DFT results

Task: estimate the DFT-LDA result for perovskite CaTiO3 with 1 Sc and 1 Ta both substituting for Ti per 8 formula units (lowest-energy configuration found, zero stress, space group P1, pseudocubic axes with a ≤ b ≤ c) (remark: the same calculation in r2SCAN+rVV10 missed its lab check; the cell is polar, so this may be a frozen ferroelectric's response).
Answer: polar soft-mode frequency ωSM along a 72 cm^-1, soft-mode frequency along the b axis 65 cm^-1, soft-mode frequency (E ∥ c) 72 cm^-1, soft-mode fraction of the ionic dielectric constant along a 0.15, relative contribution of the soft mode to the lattice dielectric constant along b 0.29 and soft-mode fraction of the ionic dielectric constant along c 0.15

Q: What does r2SCAN+rVV10 give for an unsupported 6-cation-layer ZrO2 (001) slab cleaved from the tetragonal P42/nmc phase (indexed with a = 3.6 Å, b = 3.6 Å, c = 5.2 Å, 2 × (O → 2 F) per 26 Å² surface cell on each side) (remark: not checked against measurements; it may have no barrier to the lower form; only metastable)?
A: The average bond length of 2-fold coordinated F at the surface with the higher vacuum level is 2.11 Å, the mean Bader charge on F atoms coordinated to 2 cations on the higher-vacuum-level face is -0.75 e, the average bond length of 2-fold coordinated O at the surface with the higher vacuum level is 1.94 Å and the mean Bader charge on O atoms coordinated to 2 cations on the higher-vacuum-level face is -1.15 e.

Q: What does r2SCAN+rVV10 give for a Cl atom (in HCl, which has no bond to the surface; bonded to H) of reacted PCl3 (split into Cl2P (on O) and HCl (with H from the slab, with no bond to the surface)) on a-Al2O3 (7.2 OH/nm²) (surface concentration Γ = 0.90 nm⁻²) (remark: one small patch, and a learned potential made the glass; the surface is metastable, as it has a lower form; other products may be lower)?
A: The Cl-H bond distance is 1.29 Å and the height h above the top non-H atom of the adsorbate-free slab is 0.8 Å.

Q: What does HSE06-D3(BJ)//r2SCAN+rVV10 with a ωB97M-V cluster correction give for the reaction SiH3Cl(g) → SiH2Cl* + H* (dissociative adsorption) at two bonded surface atoms (bare Si and bare Si) on otherwise H-terminated Si(110) (surface cell area 1.25 nm²) (remark: r2SCAN+rVV10 missed its lab check on barriers)?
A: The activation energy with respect to the adsorbed reactant is 0.29 eV, the transition-state energy relative to the separated reactants is -0.18 eV, the reverse activation barrier Ea(rev) is 2.26 eV and the ΔE‡_overall, largest rise from any state to a subsequent one is 0.29 eV.

Task: estimate the PBE0-D3(BJ)//ωB97X-D3(BJ) result for the gas-phase dissociative ionization e⁻ + AlH(OH2) → Al(OH2)⁺ + H + 2 e⁻ (remark: not checked against measurements; a structure keeps a stray imaginary mode).
Answer: thermodynamic threshold energy at 0 K 8.11 eV

Task: estimate the r²SCAN result for Na diffusion via vacancies in hexagonal Ru (ruthenium) (P63/mmc) (Ru-site substitutional–vacancy pair, vacancy also on the Ru site).
Answer: q_Bader(Na) at the transition state 0.74 e, local magnetic moment on Na in the transition state 0.0 μB, relaxation volume at the saddle point 1.8 Å3 and nearest sodium-ruthenium distance at the transition state 2.63 Å

Q: What does HSE06 on r2SCAN geometries give for a Ga atom (bonded to 5 O; 3.95 Å from the defect) at interstitial H (charge -1; as a hydroxyl; nearest metals Ga at 2.6 Å, Ga at 2.6 Å, Ga at 2.7 Å, Ga at 2.8 Å and Ga at 2.8 Å) in amorphous In-Ga oxide (In:Ga = 1:5) (remark: such values missed their lab check; a learned potential made the glass; metals trap two of the electrons, and in HSE06 such forms are almost never as stable as charge +1; includes a lasting rearrangement of the glass)?
A: The NQCC C_Q for Ga-71 is -23.6 MHz.

Q: What does ωB97M-V//ωB97X-D3(BJ) give for the unimolecular gas-phase decomposition of CH2(SiH3)2 to CH2SiH3 + SiH3 (parent molecule: 1,3-disilapropane) (remark: not checked against measurements)?
A: The 0 K bond dissociation energy is 3.77 eV.

Q: What does a collision-limit estimate on PBE0-D3(BJ) give for the gas-phase reaction [BH2(SMe)]2 → 2 BH2(SMe) (remark: not checked against measurements)?
A: The log10 of the upper-bound first-order rate constant (s⁻¹) in the high-pressure limit at 200 °C is 8.1, the log10 of the upper-bound first-order rate constant (s⁻¹) in the high-pressure limit at 300 °C is 10.0 and the log10 of the upper-bound first-order rate constant (s⁻¹) in the high-pressure limit at 400 °C is 11.3.

Q: What does HSE06-D3(BJ)//r2SCAN+rVV10 give for trichloro(cyclopentadienyl)hafnium adsorbed on (0001) surface of β-Si3N4 with 6.0 OH and 6.0 NH groups per square nanometre (1.50 nm² surface unit cell) (remark: not checked against measurements; includes a surface proton's move; the slab has a lower form)?
A: The energy change on adsorption of the intact molecule (negative if bound) is -1.31 eV.

Q: What does HSE06 ΔSCF give for the mean line of the regular P atoms inside the InP in a stack of Al2O3 on InP(001) with In termination (remark: one small model of the interface)?
A: The energy separation between the P 2p3/2 core level and the InP VBM, after calibration to one experimental XPS peak is 127.65 eV.

Q: What does r2SCAN (VASP) give for Al on Si's site at the stacking fault (4,1) on (0001) in hexagonal SiC (silicon carbide) (P63mc) (4H polytype, Zhdanov notation read towards the Si face, charge state -1)?
A: The aluminum Bader net charge at the nearest site to the fault plane is 2.3 e, the minimum Al–C separation for the site nearest the fault plane is 1.969 Å, the distance of the Al atom from its nominal position when occupying the site nearest the fault plane is 0.00 Å, the Bader charge of Al far from the fault is 2.3 e, the shortest nearest-neighbour distance d(Al–C) at a site remote from the fault is 1.971 Å and the off-center displacement of Al far from the fault is 0.00 Å.

Q: What does LAK on r2SCAN geometries give for an O atom (bonded to 4 Zn; 2.22 Å from the defect) at an O vacancy holding one H (charge +1; as H on metal; the missing O was bonded to 4 Zn; nearest metals Zn at 1.9 Å, Zn at 2.0 Å, Zn at 2.0 Å, Zn at 2.8 Å and Zn at 3.1 Å) in amorphous In-Zn-O with In:Zn = 1:5 (remark: such values missed their lab check; a learned potential made the glass)?
A: The ¹⁷O quadrupole coupling C_Q (eQV_zz/h) is -2.07 MHz.

Task: estimate the transition-state theory on rev-vdW-DF2//r2SCAN+rVV10 result for the reaction O-H* + ZrCl4 → O-ZrCl3* + HCl on amorphous HfO2 with 6.7 OH per nm² (1.19 nm² cell, gas at 10 Pa) (remark: this method missed its lab check on sticking probabilities; includes a surface proton's move; one patch of a glass that a learned potential made; with estimated vibrations).
Answer: log10(net TOF / s⁻¹) at 150 °C, without competing reactions 3.2, log10(net TOF / s⁻¹) at 250 °C, without competing reactions 4.1, log10(net TOF / s⁻¹) at 350 °C, without competing reactions 4.1 and log10(net TOF / s⁻¹) at 450 °C, without competing reactions 4.1

Q: What does r2SCAN+rVV10 give for a gain peak (mostly the rock of CH3 bonded to N) in the infrared difference spectrum (after less before, reacting groups only, field normal to the surface, 20 cm-1 line width) of the step O-H* + O-Hf(NEtMe)3* → (O)2Hf(NEtMe)2* + HNEtMe (earlier: Hf(NEtMe)4 binds at O-H and loses NEtMe as HNEtMe) on amorphous SiO2 with a surface OH density of 4.1 nm⁻² (1.5 nm² supercell) (remark: such values missed their lab check in r2SCAN+rVV10; one small patch, and a learned potential made the glass; the product may have lower forms)?
A: The harmonic vibrational frequency is 1250 cm^-1.

Task: estimate the ωB97M-V/SMD//B3LYP-D4 result for the aqueous cleavage of the Si-N bond of Si(NH2)2(OH)-NHSiH3 (a cluster model of silicon nitride) by H2O2 (keeping its O-O bond) (microsolvated by 3 extra waters, 1 mol/L etchant, associative route) (remark: this method missed its lab check; ωB97M-V's Si-N barriers are far below those from measured etch rates).
Answer: Gibbs energy of activation at 25 °C taken as the largest increase from the reactants or any preceding minimum 63.5 kJ mol⁻¹, common logarithm of the transition-state theory (TST) rate per bond per second in 1 molar etchant at 25 °C 1.7 and log10 of the dilute-limit bimolecular TST rate constant per bond in M⁻¹ s⁻¹ at 25 °C 1.7

Q: What does harmonic transition-state theory on rev-vdW-DF2 give for Co(PF2)(PF3)(a) → Co(PF3)(a) + PF2(a), CoAl(110), Al/Co termination (remark: this method missed its lab check on barriers; an earlier saddle may be higher)?
A: The log10 of the forward rate constant in s⁻¹ at 200 °C is 5.1, the log10 of the forward rate constant in s⁻¹ at 300 °C is 6.4, the log10 of the forward rate constant in s⁻¹ at 400 °C is 7.4 and the log10 kb (s⁻¹ per site, unit coverages) at 300 °C is 6.1.

Q: What does GGA-PBEsol give for diffusion of the Ru vacancy along the coincidence interface of RuAl(110) with Ta-terminated WC-type TaN(0001) (matched at 6:10 surface cells, rotated by 24.7°, TaN strained by 1.6% and -0.5%) (remark: the same calculation in r2SCAN missed its lab check; an idealized interface)?
A: The ΔE_seg (reference: same defect in bulk RuAl, negative = segregation favored) is -0.32 eV.

Q: What does a collision-limit estimate on PBE0-D3(BJ) give for the gas-phase reaction [AgI]2 → 2 AgI (remark: not checked against measurements)?
A: The log10 of the upper-bound first-order rate constant (s⁻¹) in the high-pressure limit at 200 °C is -4.0, the log10 of the upper-bound first-order rate constant (s⁻¹) in the high-pressure limit at 300 °C is -0.3 and the log10 of the upper-bound first-order rate constant (s⁻¹) in the high-pressure limit at 400 °C is 2.3.

Task: estimate the RPBE + harmonic transition-state theory on rescaled rev-vdW-DF2 geometries and vibrations result for near-surface N diffusion into the Al-terminated RuAl(100) slab (1.4 N/nm², most stable site at depth ≤ 2.15 Å → most stable site at 2.15–4.3 Å depth) (remark: not checked against measurements).
Answer: lg(k/s⁻¹) at 200 °C -4.6, lg(k/s⁻¹) at 300 °C -1.4 and lg(k/s⁻¹) at 400 °C 0.7

Q: What does harmonic transition-state theory on rev-vdW-DF2 give for the reaction BO* → B* + O* on Al-terminated Al3Ti(110) (remark: this method missed its lab check on barriers)?
A: The log10 of the forward rate constant in s⁻¹ at 200 °C is -0.2, the log10 of the forward rate constant in s⁻¹ at 300 °C is 2.0 and the log10 of the forward rate constant in s⁻¹ at 400 °C is 3.6.

Q: What does r²SCAN give for substitutional Cu on the Mo site (Cu_Mo) in hexagonal MoP (molybdenum phosphide) (P-6m2)?
A: The Bader charge on Cu is 0.42 e, the μ(Cu) is 0.0 μB, the trace of the relaxation volume tensor is 0.6 Å3, the minimum Cu-P distance is 2.46 Å and the minimum Cu-Mo distance is 3.16 Å.

Q: What does scalar-relativistic r2SCAN give for an isolated pair of neutral Si and Tl atoms (lowest electronic state found, spin-unrestricted)?
A: The ⟨S²⟩ value at R = 0.6 Å is 0.75, the ⟨S²⟩ value at R = 0.7 Å is 0.76, the ⟨S²⟩ value at R = 0.8 Å is 0.75, the ⟨S²⟩ value at R = 0.9 Å is 0.76, the ⟨S²⟩ value at R = 1 Å is 0.76 and the ⟨S²⟩ value at R = 1.1 Å is 0.76.

Task: estimate the optB88-vdW//rev-vdW-DF2 result for COOH(a) → CO2(a) + H(a) on the Si-terminated (111) face of TiSi2, Strukturbericht C54 (remark: not checked against measurements).
Answer: ΔE_rxn (species adsorbed separately) -0.23 eV

Q: What does rev-vdW-DF2 give for Al(CH3CH(CH2)CH3)Br2 adsorbed on Al-terminated γ-TiAl(110) (remark: this method missed its lab check on binding energies)?
A: The adsorption free energy in the harmonic approximation at 200 °C and 10 Pa is -0.56 eV, the adsorption free energy in the harmonic approximation at 300 °C and 10 Pa is -0.27 eV and the adsorption free energy in the harmonic approximation at 400 °C and 10 Pa is 0.01 eV.

Q: What does HSE06 on r2SCAN geometries give for the 36 In atoms in amorphous In-Ga-Zn oxide (In:Ga:Zn = 3:1:2) (defect-free, quenched sample 5) (remark: such values missed their lab check, which had only other elements; a learned potential made the glass)?
A: The absolute indium-115 quadrupolar coupling C_Q averaged over all indium atoms is 207 MHz, the average magnitude of C_Q(¹¹⁵In) for the 4 In atoms bonded to 4 O is 254 MHz, the average magnitude of C_Q(¹¹⁵In) for the 20 In atoms bonded to 5 O is 205 MHz and the average magnitude of C_Q(¹¹⁵In) for the 12 In atoms bonded to 6 O is 195 MHz.

Task: estimate the DLPNO-CCSD(T)/CBS//B3LYP-D4 plus ωB97M-V/SMD solvation result for B–F cleavage of [B(OH)3-F]⁻(aq) by OH⁻(aq) (3 additional explicit water molecules, 1 M etchant, dissociative pathway) (remark: this method missed its lab check; continuum solvation is poor at so high a charge).
Answer: Gibbs energy of activation at 25 °C taken as the largest increase from the reactants or any preceding minimum 66.2 kJ mol⁻¹ and common logarithm of the transition-state theory (TST) rate per bond per second in 1 molar etchant at 25 °C 1.2

Task: estimate the HSE result for interstitial O in amorphous In-Ga-Zn oxide (In:Ga:Zn = 2:3:1) (at a site where it rests at charge 0 as a peroxide ion, with O bonded to In at 2.10 Å, In at 2.13 Å, and O bonded to Ga at 1.91 Å, In at 2.33 Å, Fermi level at the conduction band minimum, against ½O2) (remark: a learned potential made the glass; not checked against measurements, and a related check on crystals missed; one site in one model).
Answer: formation energy in charge state 0 1.07 eV and formation energy in charge state -2 -0.96 eV

Task: estimate the r2SCAN-D4//ωB97X-D3(BJ) result for the gas-phase ion-pair formation e⁻ + AsMe → As⁻ + CH3⁺ + e⁻ (remark: not checked against measurements).
Answer: thermodynamic threshold energy at 0 K 11.63 eV

Q: What does r2SCAN+rVV10 give for cerium-doped HfO2, orthorhombic, space group Pbcn (No. 60), 6.25% cation-site doping (polar-phase (001) in-plane lattice, ε∥ = -2%, this phase in its lowest-energy epitaxial orientation, single quasirandom Hf30Ce2O64 supercell) (remark: not checked against measurements)?
A: The relative energy with respect to the ferroelectric Pca2_1 film is 30.8 meV per formula unit.

Task: estimate the RPBE on r2SCAN geometries result for aluminum interstitial in amorphous Cu50Ta50 (largest interstitial voids as initial sites, relaxed, arithmetic mean over sites) (remark: the same calculation in r2SCAN missed its lab check; a learned potential made the glass; single hops understate the barrier to diffusion).
Answer: minimum single-hop barrier 1.01 eV

Q: What does ωB97M(2) with measured sublimation enthalpies and rev-vdW-DF2's formation energy of the solid give for the reaction TaCp(CO)4(g) + 3/2 [AlCl3]2(g) + 5 H2(g) → Al3Ta(s) + CpH(g) + 4 CO(g) + 9 HCl(g) (remark: the same calculation in ωB97M-V missed its lab check)?
A: The enthalpy change of the reaction at 298 K is 13.06 eV.